Calculated properties

ordered Mg0.5Hg0.5Te [R3m] / r2SCAN+rVV10 / phonon thermal conductivity κ_ph in the direction where it is highest, from the Boltzmann equation with r2SCAN at 300 K 1.77 W m⁻¹ K⁻¹
MgCd2Se2S [Cmc21] / r2SCAN+rVV10 / phonon thermal conductivity κ_ph in the direction where it is highest, from the Boltzmann equation with r2SCAN at 300 K 4.45 W m⁻¹ K⁻¹
chalcopyrite BeSiAs2 / DFT (r2SCAN) / phonon thermal conductivity κ_ph in the direction where it is highest, from the Boltzmann equation with r2SCAN at 300 K 124.75 W m⁻¹ K⁻¹ / κ_L/κ_L,bulk for a grain size of 50 nm (r2SCAN, 300 K) 14.6 %
K2PdC2 [P-3m1] / DFT (r2SCAN) / phonon thermal conductivity κ_ph in the direction where it is highest, from the Boltzmann equation with r2SCAN at 300 K 15.30 W m⁻¹ K⁻¹